Formula; Symmetry; Case; Theory; Remark; Result
LiO2; Pa-3; (001) surface, 9.6 Å film; hybrid DFT (HSE06); -; VBM depth below vacuum 6.1 eV
tetragonal NiRuCaSi2; I-4m2; -; hybrid DFT (HSE06); -; calculated Eg 0.0 eV
tetragonal Ti3CN2(100); P4/nmm; slab thickness = 6.0 Å; HSE12s; -; N(E) within ~0.2 eV of EF 0.379 states/eV per atom
cubic CoIrSc2(110); Fm-3m; slab thickness = 11.1 Å; DFT (r2SCAN); -; net spin moment 0.2 Bohr magnetons per atom
trigonal MoW2SiC4(11-20); P3m1; slab thickness = 4.7 Å; PBEsol+DMFT; -; "maximum long-time d-shell magnetic moment in the paramagnetic phase 0.053 μ_B; largest instantaneous d-shell magnetic moment 1.731 μ_B"
orthorhombic Au5Pd3; Cmmm; -; EAM (force field); -; volume per atom 16 Å^3/atom
orthorhombic AlAg2Cu2Ti; Amm2; -; PET-MAD-S 1.6 (machine-learned potential); -; volume per atom 15 Å^3/atom
Ca6ZnAl; I4/mmm; (100) surface, 10.5 Å film; WC; -; N(E) within ~0.2 eV of EF 0.864 states/eV per atom
GaNi2Y; -; (11-20) surface slab, about 12 Å thick, orientation given in the ordered crystal's axes, with aluminum in place of the outermost gallium; DFT (PBEsol); -; "average nearest-neighbor distance 2.468 Å; thickness between the outermost atoms 10.26 Å; shortest interatomic distance between a substituted site and the remainder of the film 2.418 Å"
cubic SnCuRhMg(110); F-43m; slab thickness = 11.1 Å; DFT (PBEsol); -; E_vac − EF 4.2 eV
monoclinic Cu5Ni4Co(100); C2/m; slab thickness = 12.4 Å; PET-OMat-S (machine-learned potential); -; surface energy γ 2.1 J/m2
rhombohedral V2TaTiO6; R3; neutral Li at an interstitial site (Li_i), vs. pure elements, 40 atoms/cell; DFT (PBEsol); -; defect formation enthalpy ΔHf -0.5 eV
tetragonal In2Ir(101); I4/mcm; slab thickness = 4.3 Å; DFT (r2SCAN); -; N(E) within ~0.2 eV of EF 0.403 states/eV per atom
SnAg5Sc6; -; (001) surface slab, approx. thickness: 7 Å, orientation: {110} (parent cubic basis), substitution: Cd for outermost Ag; DFT (PBEsol); -; N(E) within ~0.2 eV of EF 1.242 states/eV per atom
β-MoMgO4; -; Ni dopant on a Mo site (Ni_Mo) (site 2 of 2), 1 of 4 replaced; hybrid DFT (HSE06); -; "a 9.929 Å; unit-cell edge length b 9.589 Å; c-axis lattice parameter 7.035 Å; ⟨dNN⟩ (dopant site, 4-fold coordination) 1.744 Å; lattice volume change on a per-atom basis -0.818 %"
rhombohedral AlCdAsSe; R3m; -; PET-OMat-S (machine-learned potential); -; "Voigt–Reuss–Hill shear modulus 26.03 GPa; Hill-averaged Young's modulus 67.27 GPa; Voigt-Reuss-Hill Poisson ratio ν_VRH 0.292; polycrystalline longitudinal sound velocity 4.370 km s⁻¹; shear sound speed (polycrystalline) 2.369 km s⁻¹; elastic-constant Debye temperature TD 264.8 K"
TaNb2Al9; C2/m; (110) surface, 10.5 Å film; optB88-vdW; -; N(E) within ~0.2 eV of EF 0.383 states/eV per atom
monoclinic Ga2CuSc2(010); C2/m; slab thickness = 4.1 Å; hybrid DFT (HSE06); -; N(E) within ~0.2 eV of EF 0.520 states/eV per atom
HfGeTe; P4/nmm; (100) surface, 9.6 Å film; DFT (r2SCAN); doubtful: it includes the strain energy of another functional's geometry; surface energy γ 1.2 J/m2
NiAs-type TiSe; -; Hf dopant on a Ti site (Hf_Ti), 1 of 18 replaced; DFT (r2SCAN); -; substitutional energy 0.2 eV
GeAs2; -; neutral Ge-on-As antisite (Ge_As) (site 4 of 4) in a sheet, 48-atom supercell; hybrid DFT (HSE06); -; "thickness between the outermost atoms 6.022 Å; average outward breathing displacement of the defect's nearest neighbours 0.075 Å; largest atomic shift in the host crystal 0.094 Å"
orthorhombic Ag5Pd; Cmmm; -; DFT (PBEsol); -; N(E) within ~0.2 eV of EF 0.271 states/eV per atom
Y2RhSi2; C2/m; neutral Y-on-Rh antisite, 30-atom cell; vdW-DF-cx; -; N(E) within ~0.4 eV of EF 0.647 states/eV per atom
hexagonal Sr2H3NO6; P-62m; P dopant on a N site (P_N), 16.7% P doping; hybrid DFT (HSE06); -; "calculated largest gap near EF 5.002 eV; calculated occupied-unoccupied gap 5.002 eV"